Calculated properties

At the HSE06 (our DFT code, on a learned potential's structure, mesh ang: 26) level, a Σ3(111) twin boundary in molybdenum with sulfur atoms occupying interstitial positions 1 and 3 shows a segregation energy per defect of -2.48 eV.
According to HSE06 (VASP, free layers: 2, layers: 4), O adsorbed on monolayer Ti on Ir/Pt(111) under +0.6% strain has a O adsorption energy at 1/4 ML of -7.30 eV and a change in work function at 1/4 ML of 0.44 eV.
According to r2SCAN (VASP, relaxed, arrangements: 8, force limit: 0.015), Si hopping along O-Si⁴⁺-O at a Si(110)/SiO2 interface, model A (around 8: Si-O-Si 129° and 153°) at -0.1% strain has a formation energy relative to the atom in crystalline Si of 3.75 eV.
According to a tunnelling model on HSE06 + spin-orbit coupling, Si-site Sb at the junction of amorphous Ti0.50Si0.50 with Si (sample no. 11, layer 2, site no. 4, local environment: 3 Ti, 2 Si) has a log10 of the contact resistivity in Ω cm² of -9.22.
At the r²SCAN level, P substituting for Ge in the film of an amorphous Ti0.50(Si,Ge)0.50 contact on Si0.5Ge0.5 (site 3, 1 Ti and 3 Ge neighbors, sample 11) shows a volume added by the dopant of 0.515 Å³, an energy left once the dopant is taken out of 0.12 eV and a volume change left once the dopant is taken out, in size of 2.5 Å³.
At the CCSD(T) at the basis limit level, the departure of CF3COF from F3Si-OCF2CF3 shows a barrier of 1.450 eV and a reaction energy of -0.185 eV.
According to the mean of r2SCAN and BEEF-vdW, O adsorbed on monolayer Tc on Ir/Mo(110) under -3% strain has a O adsorption energy at 1/4 ML of -5.84 eV, a O adsorption energy from 1/4 to 1/2 ML of -3.05 eV, a O adsorption energy from 1/2 to 1 ML of -2.36 eV, a change in work function at 1/4 ML of -0.03 eV, a upright O vibration at 1/4 ML of 487 cm⁻¹ and an energy of swapping the top two layers under oxygen of 0.61 eV/atom.
According to the mean of r2SCAN and BEEF-vdW, oxygen on Ni(111), after 30 L of O2 at 200 K (remark: a bulk oxide is more stable) has an adsorption energy of the last O atoms of -1.17 eV and a mean O adsorption energy of -1.90 eV.